Relaxed structures from a DFT study of interstitial O near the interface of Al2O3 on GaN(0001)

They can include metastable forms and reference structures, such as a clean host or a free molecule. Learned potentials proposed many of the starting structures, and made any amorphous part.

A periodic cell (Al52Ga75H4N75O80, net moment 2 μB), relaxed in r2SCAN:
286
Lattice="11.4785 0 0 -0.4415 11.47 0 -0.3313 -0.3754 23.6772" pbc="T T T"
N 7.86 5.5 0.035
N 0.797 10.085 0.021
N 8.738 2.455 0.093
N 2.537 4.004 0.086
N 10.949 4.796 0.078
N 6.965 8.55 0.145
N 6.542 0.169 0.214
N 0.339 1.689 0.171
N 4.755 6.265 0.155
N 1.693 7.066 0.231
N 3.916 9.36 0.181
N 10.044 7.835 0.287
N 9.154 10.88 0.287
Ga 5.167 1.484 0.652
Ga 2.165 2.191 0.679
Ga 10.475 3.023 0.725
Ga 7.358 3.739 0.655
Ga 4.324 4.471 0.736
Ga 2.551 10.621 0.717
Ga 8.3 0.734 0.828
Ga 1.216 5.249 0.76
Ga 9.579 6.003 0.779
Ga 6.557 6.749 0.764
Ga 3.487 7.569 0.803
Ga 0.345 8.352 0.81
Ga 5.676 9.828 0.816
Ga 10.969 11.337 0.771
Ga 8.684 9.074 0.878
N 5.195 1.451 2.643
N 2.123 2.212 2.652
N 10.5 2.988 2.689
N 7.395 3.739 2.662
N 4.322 4.502 2.696
N 1.225 5.281 2.708
N 9.611 6.027 2.737
N 6.532 6.796 2.726
N 3.439 7.569 2.744
N 0.355 8.333 2.746
N 2.55 10.624 2.679
N 10.957 11.381 2.722
N 8.283 0.701 2.757
N 8.722 9.091 2.8
N 5.652 9.863 2.755
Ga 3.446 0.935 3.302
Ga 0.356 1.717 3.303
Ga 8.723 2.494 3.337
Ga 5.642 3.222 3.32
Ga 2.555 4.005 3.306
Ga 10.945 4.767 3.35
Ga 7.842 5.507 3.346
Ga 4.766 6.283 3.348
Ga 6.507 0.194 3.357
Ga 1.674 7.054 3.378
Ga 10.063 7.81 3.377
Ga 6.955 8.575 3.398
Ga 3.873 9.362 3.359
Ga 0.811 10.11 3.356
Ga 9.169 10.889 3.351
N 6.515 0.193 5.311
N 3.443 0.932 5.255
N 0.355 1.723 5.275
N 8.728 2.479 5.3
N 5.639 3.231 5.288
N 2.553 4.037 5.256
N 10.945 4.775 5.308
N 7.849 5.527 5.304
N 4.762 6.308 5.303
N 1.661 7.062 5.331
N 10.067 7.825 5.331
N 6.964 8.6 5.342
N 3.866 9.368 5.314
N 0.803 10.105 5.298
N 9.162 10.888 5.306
Ga 11.392 -0.092 5.825
Ga 2.161 2.246 5.843
Ga 8.28 0.693 5.949
Ga 10.487 3 5.9
Ga 7.4 3.749 5.942
Ga 4.32 4.52 5.911
Ga 6.53 6.807 5.942
Ga 3.43 7.581 5.944
Ga 5.182 1.455 5.953
Ga 1.227 5.28 5.965
Ga 9.611 6.042 5.952
Ga 0.347 8.341 5.996
Ga 8.742 9.098 5.964
Ga 5.631 9.88 5.954
Ga 2.545 10.642 5.967
N 2.168 2.283 7.767
N 10.86 11.308 7.767
N 8.267 0.681 7.909
N 5.145 1.458 7.909
N 10.497 2.983 7.887
N 7.411 3.745 7.897
N 4.322 4.534 7.863
N 1.212 5.279 7.943
N 9.607 6.032 7.904
N 6.538 6.824 7.888
N 3.42 7.588 7.896
N 8.751 9.092 7.914
N 5.622 9.892 7.905
N 2.518 10.646 7.918
N 0.346 8.35 7.951
Ga 0.387 1.715 8.185
Ga 8.73 2.454 8.533
Ga 5.625 3.24 8.498
Ga 2.576 4.006 8.512
Ga 7.842 5.54 8.544
Ga 4.766 6.32 8.482
Ga 6.968 8.625 8.511
Ga 3.849 9.38 8.536
Ga 6.483 0.213 8.558
Ga 3.348 0.957 8.595
Ga 10.905 4.771 8.573
Ga 1.666 7.079 8.575
Ga 10.07 7.802 8.582
Ga 9.155 10.882 8.567
Ga 0.777 10.152 8.68
O 1.002 0.642 9.521
N 5.627 3.259 10.442
N 4.777 6.323 10.407
N 6.992 8.675 10.443
N 6.488 0.251 10.522
N 8.736 2.457 10.47
N 2.588 3.941 10.492
N 10.863 4.751 10.546
N 7.808 5.54 10.504
N 10.063 7.745 10.537
N 3.857 9.375 10.481
N 9.244 10.893 10.508
N 3.402 0.943 10.587
N 1.703 6.994 10.556
N 0.813 9.915 10.661
Ga 7.394 3.734 11.033
Ga 1.22 5.194 11.005
Ga 5.153 1.528 11.149
Ga 4.366 4.567 11.067
Ga 6.509 6.877 11.063
Ga 3.481 7.585 11.089
Ga 8.783 9.114 11.086
Ga 5.631 9.914 11.075
Ga 8.303 0.665 11.175
Ga 10.4 3.001 11.233
Ga 2.53 10.593 11.22
N 0.279 1.68 11.341
Ga 2.124 2.221 11.294
Ga 9.516 6.034 11.285
Ga 0.34 8.182 11.278
Ga -0.483 11.222 11.353
H 8.319 0.61 12.707
O 1.135 5.021 12.837
O 6.587 7.39 12.824
O 7.356 3.415 12.868
O 4.78 4.807 12.915
O 3.86 7.5 12.896
O 9.073 8.98 12.916
O 5.333 9.951 12.895
O 4.779 2.06 12.973
O 10.367 3.11 13.145
O 8.995 6.141 13.128
O 2.587 10.877 13.1
O 1.966 2.535 13.205
O 0.235 7.87 13.176
O -0.237 10.68 13.163
Al 8.143 7.687 13.662
Al 5.724 3.434 13.762
Al 0.537 3.594 13.831
Al 5.312 8.334 13.82
Al 4.001 6.07 13.936
Al 0.853 6.394 13.92
Al 8.726 2.931 13.963
Al 4.173 10.787 13.989
Al 10.571 9.195 14.085
Al 3.39 2.187 14.164
Al 1.14 11.168 14.338
O 8.697 1.311 14.74
O -0.352 5.429 14.764
O 2.418 6.185 14.795
Al 9.347 5.765 14.93
O 6.973 8.603 14.869
O 5.56 0.457 14.96
O 4.222 3.557 15.006
O 5.108 6.829 15.044
O 4.241 9.346 15.008
O 9.606 7.657 15.108
O 3.125 0.733 15.188
O 0.456 0.851 15.181
O 6.77 2.964 15.2
O 9.477 10.236 15.243
O 9.054 4.023 15.26
O 0.772 9.669 15.278
Al 10.183 0.49 15.373
Al 7.066 1.127 15.572
O 0.866 3.417 15.566
O 7.53 5.908 15.654
Al 8.002 9.597 15.964
Al 6.516 7.289 16.137
Al 7.522 4.203 16.346
Al 4.524 0.809 16.509
Al -0.119 4.796 16.482
O 7.267 11.058 16.549
Al 2.364 6.389 16.566
Al 0.561 1.981 16.685
Al 4.376 3.913 16.743
Al 4.035 9.081 16.699
O 10.314 1.341 16.896
O 2.53 8.137 16.889
Al 1.002 9.151 16.924
O 9.751 5.767 16.977
Al 9.648 7.541 17.044
O 0.756 6.179 17.051
O 7.988 8.228 17.107
O 6.169 1.41 17.17
O 3.831 2.325 17.29
O 5.953 4.48 17.374
O 3.292 5.166 17.435
O 5.322 8.001 17.354
O 10.813 8.833 17.439
O 3.974 10.713 17.443
O -0.214 3.464 17.699
O 8.499 3.764 17.834
Al 7.172 0.354 18.07
O 1.51 1.384 18.125
Al 9.627 2.443 18.085
O 1.588 9.867 18.496
Al 9.091 5.316 18.704
O 8.501 1.166 18.782
Al 3.275 2.302 18.961
O 9.732 7.197 19.019
Al 5.081 7.647 19.076
Al 10.272 9.253 19.118
Al 1.52 -0.026 19.224
Al 5.905 4.62 19.2
O 5.907 10.781 19.232
O 8.681 10.082 19.345
O -0.631 10.972 19.305
O 2.109 3.655 19.353
Al 2.937 5.283 19.379
O 4.658 5.99 19.446
O 3.76 8.796 19.41
Al 4.092 10.639 19.351
Al 0.282 3.421 19.475
O 1.705 6.625 19.501
O 3.401 0.593 19.603
O 10.566 2.115 19.624
O 10.656 4.91 19.641
Al 9.854 0.445 19.696
O 4.794 3.267 19.664
O 7.539 5.211 19.705
Al 1.959 8.428 19.657
Al -0.163 6.641 19.825
O 6.508 8.076 19.937
Al 7.108 9.674 19.86
O 0.136 8.493 20.081
O 1.579 -0.278 21.139
O 6.718 2.058 21.333
O 3.055 5.107 21.307
O 3.99 10.611 21.316
O 9.293 0.589 21.425
O 0.551 3.586 21.359
Al 5.236 2.928 21.54
O 5.813 4.754 21.53
O 2.054 8.656 21.472
O 3.41 2.272 21.554
O 8.94 3.844 21.586
Al 7.604 5.124 21.638
O 10.837 6.359 21.592
O 7.23 9.744 21.633
Al 3.174 0.448 21.662
O 8.034 6.912 21.726
O 4.836 7.633 21.736
O 10.025 9.259 21.73
Al 0.478 9.583 21.747
Al 10.599 4.538 21.834
Al 8.34 2.115 21.874
Al 2.247 3.625 21.88
Al 6.638 8.053 21.882
Al 4.486 5.884 21.965
Al 3.679 8.997 22.007
Al 9.64 7.526 22.138
Al 8.752 10.453 22.149
H -0.008 1.295 22.826
H 6.245 -0.238 22.87
H 1.354 6.725 22.888
N 3.099 0.506 23.639
N 5.265 2.864 23.638

A periodic cell (Al52Ga75H4N75O80, charge +1, net moment 1 μB), relaxed in r2SCAN:
286
Lattice="11.4785 0 0 -0.4415 11.47 0 -0.3313 -0.3754 23.6772" pbc="T T T"
N 7.86 5.489 0.045
N 0.795 10.079 0.045
N 8.738 2.45 0.118
N 2.523 3.996 0.075
N 10.951 4.775 0.134
N 6.537 0.165 0.239
N 0.333 1.679 0.199
N 4.748 6.256 0.179
N 6.963 8.548 0.159
N 3.905 9.356 0.196
N 1.682 7.052 0.258
N 10.043 7.825 0.301
N 9.155 10.885 0.289
Ga 5.156 1.476 0.675
Ga 2.156 2.187 0.7
Ga 7.351 3.73 0.677
Ga 2.544 10.619 0.747
Ga 10.471 2.999 0.776
Ga 4.308 4.457 0.75
Ga 1.224 5.231 0.802
Ga 9.573 5.995 0.807
Ga 6.555 6.742 0.776
Ga 3.479 7.564 0.821
Ga 0.341 8.348 0.836
Ga 5.668 9.822 0.831
Ga 10.965 11.328 0.803
Ga 8.297 0.725 0.855
Ga 8.683 9.079 0.888
N 5.176 1.435 2.67
N 2.101 2.195 2.677
N 10.491 2.963 2.729
N 7.388 3.721 2.681
N 4.297 4.481 2.716
N 1.219 5.254 2.748
N 6.523 6.779 2.737
N 2.532 10.615 2.716
N 8.279 0.685 2.786
N 9.604 6.005 2.76
N 3.428 7.555 2.761
N 0.348 8.322 2.775
N 8.717 9.084 2.816
N 5.64 9.849 2.77
N 10.945 11.366 2.751
Ga 3.422 0.93 3.34
Ga 5.631 3.209 3.331
Ga 6.498 0.18 3.37
Ga 0.343 1.691 3.36
Ga 8.715 2.477 3.375
Ga 2.539 3.968 3.359
Ga 10.933 4.738 3.387
Ga 7.831 5.489 3.362
Ga 4.754 6.264 3.354
Ga 1.665 7.034 3.392
Ga 10.052 7.793 3.386
Ga 6.947 8.56 3.401
Ga 3.86 9.349 3.37
Ga 0.788 10.103 3.401
Ga 9.168 10.878 3.401
N 6.501 0.177 5.327
N 3.405 0.928 5.307
N 0.326 1.685 5.326
N 8.719 2.46 5.339
N 5.628 3.219 5.296
N 2.524 3.974 5.324
N 10.927 4.731 5.347
N 7.833 5.505 5.319
N 4.743 6.281 5.312
N 1.648 7.031 5.347
N 10.054 7.792 5.343
N 6.95 8.578 5.347
N 3.851 9.347 5.328
N 0.77 10.094 5.356
N 9.164 10.872 5.361
Ga 5.166 1.447 5.942
Ga 4.299 4.491 5.923
Ga 6.513 6.785 5.943
Ga 3.418 7.555 5.946
Ga 11.374 -0.093 5.977
Ga 8.266 0.677 5.97
Ga 2.084 2.194 5.969
Ga 10.483 2.95 5.989
Ga 7.386 3.729 5.959
Ga 1.206 5.248 5.985
Ga 9.597 6.007 5.96
Ga 0.332 8.306 5.981
Ga 8.73 9.069 5.958
Ga 5.62 9.861 5.952
Ga 2.534 10.621 5.965
N 8.261 0.662 7.948
N 5.142 1.455 7.893
N 2.062 2.192 7.936
N 7.384 3.735 7.916
N 4.291 4.507 7.872
N 9.595 6.001 7.914
N 6.519 6.81 7.891
N 3.406 7.564 7.9
N 8.751 9.056 7.913
N 5.612 9.874 7.904
N 2.514 10.62 7.936
N -0.102 -0.115 7.953
N 10.476 2.93 7.962
N 1.188 5.253 7.963
N 0.336 8.306 7.96
Ga 5.605 3.233 8.516
Ga 2.547 3.976 8.527
Ga 7.824 5.531 8.545
Ga 4.751 6.293 8.482
Ga 6.958 8.608 8.502
Ga 3.851 9.346 8.529
Ga 0.77 10.079 8.547
Ga 9.148 10.848 8.519
Ga 6.464 0.199 8.55
Ga 3.396 0.933 8.568
Ga 0.314 1.656 8.62
Ga 8.691 2.45 8.584
Ga 10.882 4.726 8.587
Ga 1.667 7.039 8.577
Ga 10.055 7.758 8.572
N 4.766 6.328 10.407
N 6.981 8.685 10.441
N 9.455 10.642 10.447
N 6.33 0.26 10.48
N 3.323 0.917 10.529
N 8.641 2.531 10.528
N 5.587 3.266 10.455
N 2.575 3.981 10.486
N 7.804 5.595 10.504
N 10.101 7.69 10.533
N 3.843 9.356 10.472
N 0.312 1.619 10.611
N 10.858 4.702 10.564
N 1.691 7.024 10.57
O 0.871 9.977 10.582
Ga 1.196 5.198 11.013
Ga 7.328 3.833 11.071
Ga 4.333 4.577 11.075
Ga 6.485 6.888 11.07
Ga 3.483 7.579 11.102
Ga 8.77 8.96 11.102
Ga 5.621 9.923 11.066
Ga 5.025 1.563 11.197
Ga 2.072 2.233 11.162
Ga 10.416 2.894 11.181
Ga 2.615 10.61 11.224
Ga 9.535 5.968 11.298
Ga 0.325 8.158 11.296
Ga 7.845 0.965 11.419
Ga -0.039 -0.101 11.471
N 9.465 0.031 11.483
H 7.273 1.165 12.829
O 1.115 4.997 12.844
O 6.611 7.387 12.831
O 7.294 3.598 12.905
O 4.739 4.821 12.905
O 3.899 7.541 12.896
O 9.112 8.923 12.917
O 5.354 9.999 12.881
O 4.63 2.065 12.984
O 1.81 2.399 12.988
O 10.378 3.009 13.1
O -0.095 10.579 13.086
O 2.599 10.785 13.077
O 9.073 6.115 13.154
O 0.249 7.806 13.169
Al 8.167 7.647 13.684
Al 5.612 3.39 13.762
Al 0.54 3.539 13.796
Al 5.336 8.391 13.818
Al 8.672 2.952 13.921
Al 4.044 6.101 13.922
Al 0.868 6.339 13.958
Al 4.181 10.875 13.976
Al 10.61 9.15 14.113
Al 2.989 2.348 14.36
Al 1.199 11.074 14.36
O 8.702 1.313 14.682
O 2.459 6.191 14.764
O 7.002 8.62 14.847
O -0.242 5.223 14.869
Al 9.385 5.731 14.949
O 5.577 0.491 14.971
O 4.181 3.604 15.003
O 4.302 9.419 14.997
O 5.115 6.869 15.062
O 9.671 7.629 15.114
O 0.473 0.735 15.166
O 3.122 0.686 15.155
O 6.739 2.964 15.181
O 9.011 4.026 15.224
O 9.483 10.256 15.188
Al 10.192 0.521 15.345
O 1.473 3.085 15.292
O 0.742 9.544 15.252
Al 7.079 1.156 15.552
O 7.555 5.951 15.671
Al 8.007 9.643 15.925
Al 6.528 7.33 16.14
Al 7.478 4.223 16.302
Al 4.548 0.847 16.488
Al 2.475 6.511 16.505
O 7.292 11.095 16.531
Al 0.708 2.007 16.601
Al 4.333 3.953 16.732
Al -0.099 5.146 16.674
Al 4.118 9.172 16.69
O 10.375 1.543 16.769
O 0.764 6.659 16.834
O 2.668 8.211 16.861
Al 0.977 8.946 16.901
O 9.765 5.839 16.973
Al 9.614 7.617 17.062
O 7.979 8.29 17.084
O 6.196 1.447 17.17
O 3.838 2.347 17.277
O 5.926 4.505 17.358
O 3.207 5.199 17.415
O 5.364 8.056 17.367
O 10.747 8.915 17.448
O 0.154 3.625 17.487
O 4.019 10.771 17.466
O 8.522 3.827 17.783
Al 9.552 2.445 18.006
Al 7.163 0.354 18.056
O 1.546 1.382 18.101
O 1.555 9.806 18.464
O 8.525 1.163 18.724
Al 9.07 5.357 18.715
Al 3.305 2.297 18.963
O 9.691 7.213 19.018
Al 5.086 7.672 19.078
Al 10.288 9.325 19.131
Al 1.557 -0.047 19.178
Al 5.897 4.625 19.194
O 5.931 10.8 19.25
O -0.612 11.036 19.301
Al 0.335 3.48 19.367
O 2.163 3.66 19.382
O 10.728 4.966 19.43
Al 2.934 5.314 19.389
O 4.653 6.002 19.408
O 1.67 6.634 19.447
O 3.764 8.814 19.434
O 8.698 10.127 19.379
Al 4.118 10.652 19.377
O 10.58 2.212 19.457
O 3.404 0.584 19.602
Al 9.884 0.513 19.684
O 4.82 3.255 19.666
O 7.535 5.202 19.709
Al 1.955 8.439 19.662
Al -0.199 6.668 19.84
O 6.511 8.095 19.95
Al 7.127 9.688 19.878
O 0.115 8.498 20.094
O 1.592 -0.302 21.133
O 6.736 2.075 21.345
O 0.533 3.619 21.307
O 3.047 5.138 21.309
O 3.993 10.615 21.337
O 9.338 0.638 21.413
O 5.804 4.762 21.537
O 2.048 8.633 21.48
O 3.412 2.273 21.556
Al 5.242 2.928 21.552
O 8.964 3.851 21.582
O 10.778 6.305 21.569
O 7.244 9.76 21.649
Al 3.167 0.446 21.68
Al 7.6 5.125 21.655
O 8.021 6.913 21.736
O 4.835 7.631 21.748
O 10.03 9.259 21.752
Al 0.483 9.582 21.774
Al 8.347 2.13 21.908
Al 2.237 3.632 21.854
Al 10.61 4.505 21.931
Al 6.635 8.067 21.896
Al 4.481 5.887 21.997
Al 3.672 8.995 22.018
Al 8.771 10.48 22.145
Al 9.627 7.521 22.152
H 6.242 -0.24 22.895
H -0.023 1.282 22.854
H 1.35 6.704 22.914
N 3.09 0.502 23.657
N 5.259 2.856 23.654

A periodic cell (Al52Ga75H4N75O80, charge -1, net moment 1 μB), relaxed in r2SCAN:
286
Lattice="11.4785 0 0 -0.4415 11.47 0 -0.3313 -0.3754 23.6772" pbc="T T T"
N 7.86 5.496 0.038
N 0.793 10.082 0.02
N 8.737 2.454 0.092
N 2.532 4.004 0.083
N 10.949 4.793 0.078
N 6.962 8.543 0.137
N 6.539 0.169 0.206
N 0.335 1.686 0.164
N 4.752 6.258 0.158
N 1.686 7.057 0.237
N 3.908 9.358 0.181
N 10.042 7.829 0.288
N 9.147 10.877 0.283
Ga 5.163 1.482 0.655
Ga 2.159 2.192 0.677
Ga 10.473 3.02 0.73
Ga 7.357 3.735 0.663
Ga 4.315 4.465 0.749
Ga 2.545 10.623 0.723
Ga 8.296 0.735 0.83
Ga 1.213 5.237 0.778
Ga 9.58 5.995 0.785
Ga 6.555 6.743 0.766
Ga 3.482 7.561 0.799
Ga 0.343 8.35 0.814
Ga 5.676 9.826 0.804
Ga 10.964 11.337 0.771
Ga 8.68 9.07 0.874
N 5.193 1.447 2.641
N 2.116 2.21 2.641
N 10.499 2.982 2.686
N 7.398 3.731 2.667
N 4.311 4.489 2.711
N 1.227 5.262 2.727
N 9.616 6.013 2.74
N 6.531 6.786 2.726
N 3.439 7.553 2.734
N 0.358 8.328 2.749
N 5.662 9.859 2.737
N 2.548 10.625 2.687
N 10.952 11.381 2.714
N 8.281 0.702 2.754
N 8.722 9.082 2.79
Ga 3.438 0.951 3.306
Ga 0.356 1.716 3.315
Ga 5.645 3.215 3.33
Ga 3.884 9.348 3.329
Ga 6.506 0.19 3.356
Ga 8.734 2.489 3.357
Ga 2.549 3.978 3.351
Ga 10.944 4.748 3.377
Ga 7.845 5.499 3.353
Ga 4.765 6.27 3.353
Ga 1.676 7.04 3.375
Ga 10.061 7.8 3.372
Ga 6.957 8.568 3.395
Ga 0.798 10.114 3.366
Ga 9.165 10.884 3.352
N 6.511 0.189 5.305
N 3.436 0.967 5.253
N 0.357 1.727 5.26
N 8.751 2.474 5.316
N 5.651 3.227 5.292
N 2.545 3.986 5.314
N 10.948 4.752 5.332
N 7.855 5.519 5.306
N 4.763 6.288 5.306
N 1.669 7.042 5.325
N 10.068 7.809 5.322
N 6.972 8.586 5.334
N 3.896 9.337 5.266
N 0.79 10.116 5.308
N 9.152 10.879 5.284
Ga 11.355 -0.045 5.869
Ga 8.284 0.686 5.95
Ga 7.415 3.738 5.949
Ga 4.319 4.499 5.928
Ga 6.535 6.797 5.944
Ga 3.437 7.569 5.938
Ga 5.643 9.872 5.947
Ga 2.596 10.644 5.862
Ga 5.183 1.454 5.959
Ga 2.105 2.198 5.972
Ga 10.521 2.965 5.988
Ga 1.229 5.26 5.987
Ga 9.619 6.026 5.961
Ga 0.35 8.322 5.952
Ga 8.751 9.096 5.954
N 11.322 -0.038 7.767
N 2.633 10.638 7.76
N 8.284 0.679 7.904
N 5.166 1.458 7.908
N 2.1 2.194 7.935
N 10.542 2.949 7.948
N 7.423 3.745 7.899
N 4.319 4.516 7.876
N 9.622 6.031 7.909
N 6.546 6.822 7.887
N 3.428 7.576 7.888
N 0.361 8.341 7.929
N 8.775 9.091 7.903
N 5.65 9.886 7.895
N 1.223 5.268 7.958
Ga 0.809 10.188 8.271
Ga 8.758 2.457 8.535
Ga 5.641 3.236 8.509
Ga 2.574 3.972 8.544
Ga 7.852 5.538 8.545
Ga 4.772 6.312 8.487
Ga 6.992 8.627 8.508
Ga 3.868 9.375 8.507
Ga 9.207 10.889 8.534
Ga 6.509 0.215 8.553
Ga 3.389 0.897 8.623
Ga 10.911 4.746 8.585
Ga 1.68 7.067 8.581
Ga 10.078 7.802 8.583
Ga 0.378 1.607 8.676
O 1.034 11.143 9.779
N 5.658 3.293 10.447
N 4.782 6.363 10.41
N 7.007 8.698 10.44
N 6.52 0.266 10.518
N 8.748 2.469 10.476
N 2.625 3.986 10.515
N 7.806 5.551 10.502
N 10.052 7.742 10.534
N 3.827 9.415 10.454
N 9.295 10.902 10.485
N 3.489 1.005 10.599
N 10.87 4.781 10.566
N 1.698 6.994 10.562
N 0.328 1.738 10.689
Ga 7.42 3.743 11.041
Ga 1.232 5.19 11.023
Ga 5.622 9.935 11.046
Ga 4.394 4.599 11.069
Ga 6.521 6.902 11.064
Ga 3.47 7.627 11.089
Ga 8.807 9.146 11.086
Ga 8.341 0.668 11.158
Ga 5.2 1.565 11.162
Ga 2.124 2.232 11.207
Ga 10.464 2.979 11.171
Ga 2.492 10.668 11.193
Ga 9.506 6.026 11.282
Ga -0.414 11.283 11.295
Ga 0.292 8.056 11.367
N 0.819 9.802 11.499
H 8.35 0.6 12.691
O 6.619 7.411 12.826
O 7.374 3.415 12.881
O 4.81 4.838 12.917
O 1.143 5.007 12.865
O 3.872 7.511 12.891
O 9.108 9.016 12.923
O 5.353 9.945 12.873
O 4.8 2.1 12.982
O 1.918 2.458 13.142
O 10.419 3.018 13.101
O 8.991 6.148 13.122
O 2.636 11.035 13.149
O 0.172 7.833 13.28
O -0.378 10.959 13.288
Al 8.181 7.716 13.672
Al 5.728 3.458 13.767
Al 0.551 3.551 13.819
Al 5.332 8.334 13.81
Al 8.772 2.903 13.92
Al 3.998 6.079 13.935
Al 0.829 6.364 13.968
Al 4.209 10.783 13.96
Al 3.378 2.194 14.125
Al 10.594 9.311 14.074
Al 1.601 -0.19 14.359
O 8.689 1.307 14.738
O -0.394 5.404 14.77
O 2.419 6.197 14.8
Al 9.312 5.752 14.922
O 6.973 8.613 14.876
O 5.536 0.464 14.96
O 4.173 3.595 14.989
O 5.11 6.837 15.04
O 4.253 9.352 14.992
O 9.538 7.632 15.126
O 6.713 2.963 15.223
O 9.023 4.005 15.229
Al 10.212 0.499 15.346
O 3.082 0.844 15.263
O 0.486 0.892 15.281
O 0.773 9.731 15.252
O 9.478 10.236 15.293
Al 7.048 1.133 15.568
O 0.875 3.435 15.565
O 7.508 5.891 15.674
Al 7.992 9.6 15.982
Al 6.51 7.291 16.135
Al 7.496 4.189 16.339
Al 4.495 0.841 16.506
Al -0.129 4.803 16.477
O 7.234 11.055 16.548
Al 2.355 6.412 16.565
Al 0.555 2.011 16.718
Al 4.348 3.932 16.729
Al 4.03 9.099 16.68
O 10.286 1.359 16.89
O 2.516 8.164 16.87
Al 0.99 9.183 16.896
O 9.738 5.755 16.989
O 0.74 6.199 17.023
Al 9.629 7.534 17.028
O 7.969 8.231 17.129
O 6.149 1.414 17.174
O 3.827 2.358 17.32
O 5.304 8.008 17.348
O 5.927 4.485 17.378
O 3.276 5.192 17.441
O 10.81 8.825 17.422
O 3.958 10.726 17.436
O -0.221 3.478 17.701
O 8.477 3.76 17.829
Al 7.149 0.352 18.064
Al 9.597 2.439 18.082
O 1.491 1.429 18.186
O 1.571 9.885 18.485
Al 9.08 5.311 18.701
O 8.477 1.159 18.787
Al 3.267 2.317 18.983
O 9.725 7.203 19.019
Al 5.067 7.652 19.067
Al 10.265 9.251 19.098
Al 1.507 -0.015 19.234
Al 5.894 4.62 19.195
O 5.895 10.773 19.23
O 8.675 10.078 19.343
Al 4.08 10.642 19.341
O -0.643 10.976 19.296
O 2.103 3.678 19.368
Al 2.925 5.301 19.378
O 3.744 8.799 19.405
Al 0.274 3.414 19.474
O 4.649 5.995 19.452
O 1.689 6.638 19.489
O 3.397 0.596 19.608
O 10.537 2.122 19.622
O 10.647 4.911 19.646
Al 1.943 8.441 19.645
Al 9.839 0.444 19.69
O 4.793 3.271 19.688
O 7.529 5.206 19.707
Al -0.176 6.646 19.821
O 6.494 8.073 19.934
Al 7.101 9.668 19.851
O 0.125 8.502 20.075
O 1.568 -0.277 21.14
O 6.714 2.059 21.342
O 3.04 5.122 21.313
O 3.981 10.609 21.316
O 9.287 0.586 21.422
O 0.541 3.576 21.359
Al 5.234 2.932 21.549
O 5.808 4.759 21.543
O 2.043 8.657 21.465
O 3.399 2.275 21.554
O 8.935 3.844 21.588
Al 7.598 5.122 21.641
O 10.836 6.362 21.592
O 7.225 9.739 21.625
Al 3.169 0.448 21.661
O 8.03 6.91 21.722
O 4.826 7.634 21.739
O 10.019 9.256 21.736
Al 0.468 9.582 21.747
Al 10.595 4.538 21.834
Al 8.338 2.115 21.876
Al 2.238 3.632 21.877
Al 6.631 8.05 21.876
Al 4.478 5.885 21.97
Al 3.667 8.997 22.006
Al 9.635 7.523 22.14
Al 8.744 10.45 22.146
H -0.014 1.295 22.82
H 6.242 -0.23 22.862
H 1.339 6.706 22.894
N 3.095 0.504 23.636
N 5.259 2.863 23.644
